DFT results

RbV3F9 in P6/mmm by r2SCAN+U → formation energy -3.18 eV/atom
Ti2FeRu in P4/mmm by r2SCAN → formation energy -0.52 eV/atom
Ti2AgN in Cmcm by r2SCAN → formation energy -1.03 eV/atom
Ti2CoPt9 in P4/mmm by r2SCAN → formation energy -0.68 eV/atom
La2Pd6Zn in P-3m1 by r2SCAN → formation energy -0.80 eV/atom
Li3Y3TiS8 in R-3m by r2SCAN → formation energy -1.98 eV/atom
VCo7 in Fm-3m by r2SCAN → formation energy 0.02 eV/atom
CaIn2Sb in I-4m2 by r2SCAN+rVV10 → formation energy -0.45 eV/atom